PET-OMat-S+D3(BJ) (machine-learned potential) predicts that YScAlInN$_{4}$ (space group #25) (remark: doubtful: the cell and its end members may not have kept one structure) has an energy of mixing from YScIn2N4 and YScAl2N4 in the Pmm2 structure of 91.95 meV/atom.